Simulation summary

compound; case; method; remark; result
isolated slab with 6 metal-atom layers built from bulk non-polar Pbcn Hf0.5Zr0.5O2 in the (010) orientation; indices in the a, b, c = 4.9, 5.7, 5.2 Å setting, Hf/Zr alternating plane by plane, after adsorption of 1 H2O per side per 26 Å² cell; r2SCAN on r2SCAN+rVV10 geometries; "not checked against measurements; it may have no barrier to the lower form; sensitive to the arrangement of H; only metastable"; magnitude of the difference between its faces' vacuum levels 0.53 eV
isolated TiO2(100) slab of 6 cation planes built from the α-PbO2-like Pbcn phase; hkl in the 4.5 × 5.5 × 4.9 Å cell setting, 1 HF/27 Å² adsorbed on each face; r2SCAN+rVV10; "not checked against measurements; sensitive to the arrangement of H"; "magnitude of the difference between its faces' vacuum levels 0.01 eV; change in ionisation energy from the bare film (from the bulk band edge, mean of both faces) 0.14 eV"
c-ZrO2 (100) slab in vacuum (Fm-3m, 6 cation layers); H2O coverage of 2 per 26 Å² on each side; HSE06 on r2SCAN+rVV10 geometries; "not checked against measurements; the film left that phase as it relaxed, and what it became depends on the search; sensitive to the arrangement of H"; magnitude of the difference between its faces' vacuum levels 0.04 eV